First-principles data

We ran HSE06 hybrid DFT on the In2GaPSb2(11-20) surface (P3m1) (4.4 Å film) and found that its electron affinity is 3.49 eV.
When a free-standing 2D crystal of VPtSe4 is calculated with MS2 (remark: doubtful), the electron affinity is 4.72 eV.
When the SrAgTaS4(001) surface (P21/m) (7.7 Å film) is calculated with r2SCAN+D3(BJ)-ATM+SOC, the electron affinity is 2.96 eV.
When the (001) surface of Tl2CO3 (C2/m) (19.2 Å film) is calculated with DFT-LDA, the electron affinity is 3.14 eV.
We ran HISS on a film with its surfaces parallel to the (010) planes of CuInS2 (about 8 Å thick (on the ordered crystal's own axes), with Te for the outermost S) and found that its electron affinity is 3.88 eV.
When the (001) surface of AmI2 (P21/c) (7.6 Å film) is calculated with r2SCAN meta-GGA, the electron affinity is 3.82 eV.
When the (010) surface of Cd2HgSe2Te (Cm) (6.6 Å film) is calculated with SG4, the electron affinity is 4.03 eV.
When the Ga5NAs4(100) surface (Imm2) (5.8 Å film) is calculated with DFT-LDA, the electron affinity is 4.76 eV.
When the Cu2HgSiS2Se2(110) surface (Fmm2) (11.1 Å film) is calculated with HSE06 hybrid DFT, the electron affinity is 5.25 eV.
We ran HSE12s on the Zr2CoS4(010) surface (Cm) (3.6 Å film) (remark: doubtful: this k-mesh is coarse for a metal) and found that its electron affinity is 4.28 eV.
When the Ag2SiSe3(010) surface (P21/c) (3.4 Å film) is calculated with N12, the electron affinity is 3.45 eV.
When the MgH2OCl2(100) surface (Pnma) (13.2 Å film) is calculated with r2SCAN meta-GGA, the electron affinity is 1.94 eV.
When the Al2SbBi(110) surface (I-42d) (4.4 Å film) is calculated with HSE06 hybrid DFT, the electron affinity is 3.44 eV.
When a free-standing 2D crystal of In3GaSe3S is calculated with DFT (PBEsol), the electron affinity is 4.38 eV.
When the (010) surface of GaAl2P2Sb (Cm) (4.0 Å film) is calculated with r2SCAN meta-GGA, the electron affinity is 3.62 eV.
We ran DFT (PBEsol) on the InGaAsSb(010) surface (Cm) (8.6 Å film) and found that its electron affinity is 3.91 eV.
When the Pb2OF2(100) surface (P42/nmc) (12.3 Å film) is calculated with r2SCAN+rVV10, the electron affinity is 2.96 eV.
When the BaCu2Se2(11-20) surface (P-3m1) (4.2 Å film) is calculated with PBEsol+D3, the electron affinity is 2.44 eV.
When the Cd3Zn2SeTe4(11-20) surface (R3m) (6.6 Å film) is calculated with DFT (PBEsol), the electron affinity is 3.77 eV.
When the (110) surface of BeGeAs2 (I-42d) (15.3 Å film) is calculated with r2SCAN meta-GGA, the electron affinity is 4.72 eV.
We ran optB88-vdW on the CuBiS2(100) surface (Fdd2) (7.6 Å film) and found that its electron affinity is 3.52 eV.
We ran PBEsol+D3(BJ) on the Sn2GeSi(110) surface (I-42d) (6.4 Å film, hydrogen-capped) and found that its electron affinity is 3.49 eV.
We ran r2SCAN meta-GGA on the (010) surface of SrSbS2I (P21/m) (7.9 Å film) and found that its electron affinity is 3.01 eV.
We ran DFT (PBEsol) on the Ag2GeS2Se(110) surface (Cmc21) (6.0 Å film) and found that its electron affinity is 4.24 eV.
When the (11-20) surface of Ca2AuO2Br (R-3m) (5.7 Å film) is calculated with HSE06 hybrid DFT, the electron affinity is 1.72 eV.
We ran optB86b-vdW on a sheet of YFBr2 (Immm) (4 layers) and found that its electron affinity is 3.90 eV.
We ran HSE06 hybrid DFT on a (10-10) film of Na3Sr3Sb2Bi (about 14 Å thick (on the ordered crystal's own axes)) and found that its electron affinity is 2.14 eV.
When the TiWO5(010) surface (Cm) (9.4 Å film) is calculated with HISS, the electron affinity is 4.96 eV.
We ran HSE06 hybrid DFT on the zircon ScVO4(110) surface (12.0 Å film) and found that its electron affinity is 4.72 eV.
When a free-standing 2D crystal of CrOCl is calculated with HSE06 hybrid DFT, the electron affinity is 4.26 eV.
When the Ca3InN3(001) surface (Cmcm) (5.0 Å film) is calculated with r2SCAN meta-GGA, the electron affinity is 2.83 eV.
We ran r2SCAN+D4 on a free-standing 2D crystal of In2TeSe (Cm) (2 layers) (remark: doubtful) and found that its electron affinity is 4.04 eV.